Q: What does r2SCAN+rVV10 give for Sr single atom + V_Se(top) in free-standing GaSe monolayer (where it lands from above)?
A: The Bader charge of Sr is 1.51 e, the Hirshfeld moment of Sr is 0.00 μB, the net spin moment is 0.0 μB, the shortest Sr-Se distance is 2.85 Å and the shortest Sr-Ga distance is 3.05 Å.

Q: What does r²SCAN give for Hg on Ti's site in tetragonal SrTiO3 (I4/mcm) (charge -2, atom: Sr with 12 O at 2.59 to 3.02 Å, 3.3 Å from the defect)?
A: The Bader charge of Sr (ground state) is 1.62 e and the change in the Bader charge of Sr (from the perfect crystal) is -0.01 e.